First-principles data

Q: What does harmonic transition-state theory on RPBE//rev-vdW-DF2 give for the reaction BH3* → BH2* + H* on Rh(211) precovered with 10.3 B per nm² (1.07 nm² cell)?
A: The log10 of the forward rate constant in s⁻¹ (200 °C) is 11.2, the log10 of the forward rate constant in s⁻¹ (300 °C) is 11.7, the log10 of the forward rate constant in s⁻¹ (400 °C) is 12.0, the log10 of the backward rate constant in s⁻¹ (300 °C, per site at unit coverages) is 7.2 and the log10 of the reaction probability per collision from the gas (300 °C) is 0.0.

Q: What does harmonic transition-state theory on rev-vdW-DF2 give for the fragmentation of adsorbed Al(C2H5)2F into Al(C2H5)F and C2H5 adspecies on Al-terminated NiAl(100) (remark: this method missed its lab check on barriers; no saddle, as the path falls straight to the products)?
A: The log10 of the forward rate constant in s⁻¹ (200 °C) is 13.0, the log10 of the forward rate constant in s⁻¹ (300 °C) is 13.1, the log10 of the forward rate constant in s⁻¹ (400 °C) is 13.0, the log10 of the backward rate constant in s⁻¹ (300 °C, per site at unit coverages) is 7.3 and the log10 of the reaction probability per collision from the gas (300 °C) is 0.0.

Q: What does harmonic transition-state theory on r2SCAN+rVV10//rev-vdW-DF2 give for the step C2H5* → CH3* + CH2* on the (131) surface of C54-TiSi2 (a < b < c) with Si/Ti termination (remark: the same calculation in rev-vdW-DF2 missed its lab check on barriers)?
A: The log10 of the forward rate constant in s⁻¹ (200 °C) is 2.7, the log10 of the forward rate constant in s⁻¹ (300 °C) is 4.7, the log10 of the forward rate constant in s⁻¹ (400 °C) is 6.1 and the log10 of the backward rate constant in s⁻¹ (300 °C, per site at unit coverages) is 1.8.

Q: What does harmonic transition-state theory on RPBE//rev-vdW-DF2 give for CH3C(C)NH2(ads) → CH3C(C)NH(ads) + H(ads) on the Pt(111) surface?
A: The log10 of the forward rate constant in s⁻¹ (200 °C) is 4.5, the log10 of the forward rate constant in s⁻¹ (300 °C) is 6.1, the log10 of the forward rate constant in s⁻¹ (400 °C) is 7.2 and the log10 of the backward rate constant in s⁻¹ (300 °C, per site at unit coverages) is 11.4.

Task: estimate the harmonic transition-state theory on RPBE//rev-vdW-DF2 result for the fragmentation of adsorbed CH3CHCH2N(CH3)CH3 into CH3CHCH2 and N(CH3)2 adspecies on Al-terminated Ni2Al3(10-11).
Answer: log10 of the forward rate constant in s⁻¹ (200 °C) 4.0, log10 of the forward rate constant in s⁻¹ (300 °C) 5.9, log10 of the forward rate constant in s⁻¹ (400 °C) 7.3 and log10 of the backward rate constant in s⁻¹ (300 °C, per site at unit coverages) -5.8

Q: What does harmonic transition-state theory on r2SCAN+rVV10//rev-vdW-DF2 give for the reaction Ru(chd)(CO)3* → Ru(cyclo[CH2CHCHCHCHCH])(CO)3* + H* on Al-terminated RuAl(100) precovered with 1.2 chd per nm² (1.61 nm² cell, chd: 1,3-cyclohexadiene) (remark: the same calculation in rev-vdW-DF2 missed its lab check on clean surfaces' barriers; may be too fast, as any rise to the separated fragments isn't counted)?
A: The log10 of the forward rate constant in s⁻¹ (200 °C) is 0.4, the log10 of the forward rate constant in s⁻¹ (300 °C) is 2.8 and the log10 of the forward rate constant in s⁻¹ (400 °C) is 4.4.

Q: What does harmonic transition-state theory on RPBE//rev-vdW-DF2 give for CO2* → CO* + O* on Ir(211) precovered with 9.1 × 10¹⁴ CO cm⁻² (simulation cell of 1.09 nm² in the surface plane) (remark: the reactant is unbound in this method, so this means little)?
A: The log10 of the forward rate constant in s⁻¹ (200 °C) is -8.9, the log10 of the forward rate constant in s⁻¹ (300 °C) is -5.5 and the log10 of the forward rate constant in s⁻¹ (400 °C) is -3.1.

Task: estimate the harmonic transition-state theory on RPBE//rev-vdW-DF2 result for the reaction SiCl2CH3* → SiClCH3* + Cl* on Ni/Si-terminated NiSi(010) (axes b < a < c).
Answer: log10 of the forward rate constant in s⁻¹ (200 °C) 8.6, log10 of the forward rate constant in s⁻¹ (300 °C) 9.3, log10 of the forward rate constant in s⁻¹ (400 °C) 9.8 and log10 of the backward rate constant in s⁻¹ (300 °C, per site at unit coverages) 4.4

Task: estimate the harmonic transition-state theory on optB88-vdW//rev-vdW-DF2 result for the reaction TiCpCl3* → TiCpCl2* + Cl* on Al-terminated γ-TiAl(110) precovered with 3.7 CH3CH(CH2)CH3 per nm² (simulation cell of 1.37 nm² in the surface plane) (remark: the same calculation in rev-vdW-DF2 missed its lab check on clean surfaces' barriers; the surface itself rearranges; the barrier may be too high, as the path starts above the reactants' lowest state; the layer rearranges into a higher form than its reference, and a lower one may exist; may include a further rebuilding of the surface; may be too fast, as any rise to the separated fragments isn't counted).
Answer: log10 of the forward rate constant in s⁻¹ (200 °C) 5.1, log10 of the forward rate constant in s⁻¹ (300 °C) 6.4 and log10 of the forward rate constant in s⁻¹ (400 °C) 7.4

Task: estimate the harmonic transition-state theory on r2SCAN+rVV10//rev-vdW-DF2 result for the reaction Ru(Me-amd)2(CO)2* → Ru(Me-amd)2(CO)* + CO* on Ru(0001) precovered with 5.0 O per nm² (1.59 nm² cell, Me-amd: N,N'-dimethylacetamidinate) (remark: the same calculation in rev-vdW-DF2 missed its lab check on clean surfaces' barriers; may be too fast, as any rise to the separated fragments isn't counted).
Answer: log10 of the forward rate constant in s⁻¹ (200 °C) 8.0, log10 of the forward rate constant in s⁻¹ (300 °C) 8.9, log10 of the forward rate constant in s⁻¹ (400 °C) 9.6 and log10 of the reaction probability per collision from the gas (300 °C, if the layer doesn't block it) 0.0

Q: What does harmonic transition-state theory on optB88-vdW//rev-vdW-DF2 give for the reaction Pt(CH3)3(Cp)* → Pt(cyclo[CCHCHCHCH])(CH3)3* + H* on Si-terminated PtSi(011) (axes b < a < c) precovered with 5.7 Cl per nm² (simulation cell of 1.58 nm² in the surface plane) (remark: the same calculation in rev-vdW-DF2 missed its lab check on clean surfaces' barriers; the surface itself rearranges; the layer rearranges into a higher form than its reference, and a lower one may exist; may be too fast, as any rise to the separated fragments isn't counted)?
A: The log10 of the forward rate constant in s⁻¹ (200 °C) is -0.7, the log10 of the forward rate constant in s⁻¹ (300 °C) is 1.5, the log10 of the forward rate constant in s⁻¹ (400 °C) is 3.0 and the log10 of the reaction probability per collision from the gas (300 °C, if the layer doesn't block it) is -11.4.

Q: What does harmonic transition-state theory on r2SCAN+rVV10//rev-vdW-DF2 give for CH2CHCH2O(ads) → CH2CHCH2(ads) + O(ads) on the Ni(111) surface (remark: the same calculation in rev-vdW-DF2 missed its lab check on barriers)?
A: The log10 of the forward rate constant in s⁻¹ (200 °C) is 6.6, the log10 of the forward rate constant in s⁻¹ (300 °C) is 7.8, the log10 of the forward rate constant in s⁻¹ (400 °C) is 8.6 and the log10 of the backward rate constant in s⁻¹ (300 °C, per site at unit coverages) is 1.7.

Task: estimate the harmonic transition-state theory on r2SCAN+rVV10//rev-vdW-DF2 result for the surface reaction SiH3Cl* → SiH3* + Cl* over CoSi(100) (Co/Si termination) at a Me-amd coverage of 3.2 per nm² (1.56 nm² cell, Me-amd: N,N'-dimethylacetamidinate) (remark: the same calculation in rev-vdW-DF2 missed its lab check on clean surfaces' barriers; the surface itself rearranges; the layer rearranges into a higher form than its reference, and a lower one may exist; it may split as it lands; the layer has a lower arrangement that the search missed; the slab's lower magnetic state isn't used).
Answer: log10 of the forward rate constant in s⁻¹ (200 °C) 6.5, log10 of the forward rate constant in s⁻¹ (300 °C) 7.6 and log10 of the forward rate constant in s⁻¹ (400 °C) 8.4

Task: estimate the harmonic transition-state theory on optB88-vdW//rev-vdW-DF2 result for scission of surface-bound CH3N(CH)CHCH into surface-bound CH3NCH and C2H2 on the Co/Si termination of CoSi2(110) (remark: the same calculation in rev-vdW-DF2 missed its lab check on barriers).
Answer: log10 of the forward rate constant in s⁻¹ (200 °C) 3.7, log10 of the forward rate constant in s⁻¹ (300 °C) 5.2, log10 of the forward rate constant in s⁻¹ (400 °C) 6.3 and log10 of the backward rate constant in s⁻¹ (300 °C, per site at unit coverages) 0.2

Task: estimate the harmonic transition-state theory on RPBE//rev-vdW-DF2 result for SiBr3* dissociation into SiBr2* + Br* on ScSi(010) (Sc/Si termination, c < a < b setting) (remark: further bonds break past the saddle).
Answer: log10 of the forward rate constant in s⁻¹ (200 °C) 12.1, log10 of the forward rate constant in s⁻¹ (300 °C) 12.1, log10 of the forward rate constant in s⁻¹ (400 °C) 12.2 and log10 of the backward rate constant in s⁻¹ (300 °C, per site at unit coverages) 0.5

Q: What does harmonic transition-state theory on optB88-vdW//rev-vdW-DF2 give for the splitting of surface-bound CH3OH into surface-bound CH3O and H on the molybdenum (110) surface already carrying 2.3 ethylcyclopentadienyl ligands per square nanometer (simulation cell of 1.75 nm² in the surface plane) (remark: the same calculation in rev-vdW-DF2 missed its lab check on clean surfaces' barriers)?
A: The log10 of the forward rate constant in s⁻¹ (200 °C) is 9.3, the log10 of the forward rate constant in s⁻¹ (300 °C) is 9.8, the log10 of the forward rate constant in s⁻¹ (400 °C) is 10.1, the log10 of the backward rate constant in s⁻¹ (300 °C, per site at unit coverages) is -2.1 and the log10 of the reaction probability per collision from the gas (300 °C, if the layer doesn't block it) is -1.5.

Q: What does harmonic transition-state theory on optB88-vdW//rev-vdW-DF2 give for the aluminum–Cl bond-breaking step Al(N(CH3)2)Cl* → Al(N(CH3)2)* + Cl* on the Al-terminated D023 ZrAl3(110) slab (remark: the same calculation in rev-vdW-DF2 missed its lab check on barriers)?
A: The log10 of the forward rate constant in s⁻¹ (200 °C) is 6.3, the log10 of the forward rate constant in s⁻¹ (300 °C) is 7.4, the log10 of the forward rate constant in s⁻¹ (400 °C) is 8.2 and the log10 of the backward rate constant in s⁻¹ (300 °C, per site at unit coverages) is 11.6.

Task: estimate the harmonic transition-state theory on rev-vdW-DF2 result for the reaction HfCpCl3* + SiH3* → HfCpCl2* + SiH3Cl* on Si-terminated HfSi(210) (axes b < c < a) (remark: this method missed its lab check on barriers).
Answer: log10 of the forward rate constant in s⁻¹ (200 °C, per site at unit coverages) 4.8, log10 of the forward rate constant in s⁻¹ (300 °C, per site at unit coverages) 6.2, log10 of the forward rate constant in s⁻¹ (400 °C, per site at unit coverages) 7.2 and log10 of the backward rate constant in s⁻¹ (300 °C, per site at unit coverages) 6.7

Q: What does harmonic transition-state theory on optB88-vdW//rev-vdW-DF2 give for the reaction CH2CHCCH* → CH2CHCC* + H* on Si/Ti-terminated Ti5Si3(0001) (remark: the same calculation in rev-vdW-DF2 missed its lab check on barriers; the program warned about an electronic state)?
A: The log10 of the forward rate constant in s⁻¹ (200 °C) is -0.9, the log10 of the forward rate constant in s⁻¹ (300 °C) is 1.6, the log10 of the forward rate constant in s⁻¹ (400 °C) is 3.4, the log10 of the backward rate constant in s⁻¹ (300 °C, per site at unit coverages) is -2.9 and the log10 of the reaction probability per collision from the gas (300 °C) is 0.0.

Task: estimate the harmonic transition-state theory on r2SCAN+rVV10//rev-vdW-DF2 result for the elementary step SiCl3* → SiCl2* + Cl* on RuSi(110) (CsCl structure, Ru/Si termination) precovered with 14.4 Si nm⁻² (simulation cell of 0.97 nm² in the surface plane) (remark: the same calculation in rev-vdW-DF2 missed its lab check on clean surfaces' barriers).
Answer: log10 of the forward rate constant in s⁻¹ (200 °C) 5.5, log10 of the forward rate constant in s⁻¹ (300 °C) 6.7 and log10 of the forward rate constant in s⁻¹ (400 °C) 7.6

Task: estimate the harmonic transition-state theory on rev-vdW-DF2 result for the HBr* dissociation step to Br* + H* on Al3Sc(111), Al/Sc termination, 8.6 Br per nm² precoverage (simulation cell of 1.16 nm² in the surface plane) (remark: this method missed its lab check on clean surfaces' barriers; the barrier may be too low, as DFT didn't follow the whole path).
Answer: log10 of the forward rate constant in s⁻¹ (200 °C) 5.3, log10 of the forward rate constant in s⁻¹ (300 °C) 6.5, log10 of the forward rate constant in s⁻¹ (400 °C) 7.3, log10 of the backward rate constant in s⁻¹ (300 °C, per site at unit coverages) 3.6 and log10 of the reaction probability per collision from the gas (300 °C, if the layer doesn't block it) -6.1

Task: estimate the harmonic transition-state theory on rev-vdW-DF2 result for the reaction Mo(HN(CH3)2)(N(CH3)2)3N* → Mo(N(CH3)2)3N* + HN(CH3)2* on Mo/N-terminated β-Mo2N(001) (remark: this method missed its lab check on barriers; only an estimate, as no saddle converged).
Answer: log10 of the forward rate constant in s⁻¹ (200 °C) 5.2, log10 of the forward rate constant in s⁻¹ (300 °C) 6.9, log10 of the forward rate constant in s⁻¹ (400 °C) 8.1 and log10 of the backward rate constant in s⁻¹ (300 °C, per site at unit coverages) -9.9

Q: What does harmonic transition-state theory on r2SCAN+rVV10//rev-vdW-DF2 give for the reaction AlH3(N(CH3)3)* → AlH2(N(CH3)3)* + H* on Al/Ir-terminated IrAl(110) precovered with 3.9 Al per nm² (1.02 nm² cell) (remark: the same calculation in rev-vdW-DF2 missed its lab check on clean surfaces' barriers; the surface itself rearranges; the barrier may be far too high, as the path may not begin at the reactant's lowest pose; the saddle has no imaginary mode on a rigid slab; an earlier saddle may be higher; may be too fast, as any rise to the separated fragments isn't counted)?
A: The log10 of the forward rate constant in s⁻¹ (200 °C) is 11.1, the log10 of the forward rate constant in s⁻¹ (300 °C) is 11.6 and the log10 of the forward rate constant in s⁻¹ (400 °C) is 12.0.

Task: estimate the harmonic transition-state theory on RPBE//rev-vdW-DF2 result for the elementary step HI* → H* + I* on the (110) surface of CoAl terminated by both Al and Co, pre-covered with 3.3 I per nm² (simulation cell of 0.91 nm² in the surface plane) (remark: the saddle is mainly another motion than the bond's breaking).
Answer: log10 of the forward rate constant in s⁻¹ (200 °C) 12.3, log10 of the forward rate constant in s⁻¹ (300 °C) 12.3, log10 of the forward rate constant in s⁻¹ (400 °C) 12.3 and log10 of the backward rate constant in s⁻¹ (300 °C, per site at unit coverages) -8.1

Q: What does harmonic transition-state theory on r2SCAN+rVV10//rev-vdW-DF2 give for the AlClI* → AlI* + Cl* step on the (001) face of Al/Cu-terminated η2-CuAl, indexed with b < c < a (remark: the same calculation in rev-vdW-DF2 missed its lab check on barriers)?
A: The log10 of the forward rate constant in s⁻¹ (200 °C) is 5.6, the log10 of the forward rate constant in s⁻¹ (300 °C) is 6.9, the log10 of the forward rate constant in s⁻¹ (400 °C) is 7.7 and the log10 of the backward rate constant in s⁻¹ (300 °C, per site at unit coverages) is 7.3.

Q: What does harmonic transition-state theory on RPBE//rev-vdW-DF2 give for bond scission in adsorbed HfHNCl yielding HfHCl* + N* on the Hf/N termination of HfN(100)?
A: The log10 of the forward rate constant in s⁻¹ (200 °C) is -20.4, the log10 of the forward rate constant in s⁻¹ (300 °C) is -14.6, the log10 of the forward rate constant in s⁻¹ (400 °C) is -10.5 and the log10 of the backward rate constant in s⁻¹ (300 °C, per site at unit coverages) is 7.6.

Task: estimate the harmonic transition-state theory on r2SCAN+rVV10//rev-vdW-DF2 result for the reaction SiHCl3* → SiHCl2* + Cl* on Si-terminated IrSi(011) (axes b < a < c) precovered with 19.1 Ir per nm² (simulation cell of 1.57 nm² in the surface plane) (remark: the same calculation in rev-vdW-DF2 missed its lab check on clean surfaces' barriers; the surface itself rearranges; it may split as it lands; the saddle is mainly another motion than the bond's breaking).
Answer: log10 of the forward rate constant in s⁻¹ (200 °C) 10.5, log10 of the forward rate constant in s⁻¹ (300 °C) 10.8 and log10 of the forward rate constant in s⁻¹ (400 °C) 11.0

Q: What does harmonic transition-state theory on r2SCAN+rVV10//rev-vdW-DF2 give for the reaction C6H6* → cyclo[CCHCHCHCHCH]* + H* on Si-terminated Mo3Si(110) precovered with 17.7 Si per nm² (simulation cell of 1.35 nm² in the surface plane) (remark: the same calculation in rev-vdW-DF2 missed its lab check on clean surfaces' barriers; the search may have missed a lower arrangement of the layer)?
A: The log10 of the forward rate constant in s⁻¹ (200 °C) is 3.3, the log10 of the forward rate constant in s⁻¹ (300 °C) is 4.8, the log10 of the forward rate constant in s⁻¹ (400 °C) is 5.9 and the log10 of the reaction probability per collision from the gas (300 °C) is -5.1.

Task: estimate the harmonic transition-state theory on RPBE//rev-vdW-DF2 result for CH3C* dissociation into CH3* and C* on Mo/Si-terminated t-MoSi2(110).
Answer: log10 of the forward rate constant in s⁻¹ (200 °C) -8.2, log10 of the forward rate constant in s⁻¹ (300 °C) -4.5, log10 of the forward rate constant in s⁻¹ (400 °C) -2.0 and log10 of the backward rate constant in s⁻¹ (300 °C, per site at unit coverages) 5.1

Task: estimate the harmonic transition-state theory on RPBE//rev-vdW-DF2 result for CH3CH(CH3)NC(CH3)NC(CH3)CH3(ads) → CH3CH(CH3)NC(CH3)N(ads) + CH3CCH3(ads) on Al/Cu-terminated θ CuAl2(101).
Answer: log10 of the forward rate constant in s⁻¹ (200 °C) 5.2, log10 of the forward rate constant in s⁻¹ (300 °C) 6.8, log10 of the forward rate constant in s⁻¹ (400 °C) 7.8, log10 of the backward rate constant in s⁻¹ (300 °C, per site at unit coverages) 1.7 and log10 of the reaction probability per collision from the gas (300 °C) -10.6

Q: What does harmonic transition-state theory on RPBE//rev-vdW-DF2 give for SiF3CH3(ads) → SiF2CH3(ads) + F(ads) on Si-terminated Mo5Si3(110) (remark: the reactant is unbound in this method, so this means little)?
A: The log10 of the forward rate constant in s⁻¹ (200 °C) is -1.5, the log10 of the forward rate constant in s⁻¹ (300 °C) is 0.8 and the log10 of the forward rate constant in s⁻¹ (400 °C) is 2.4.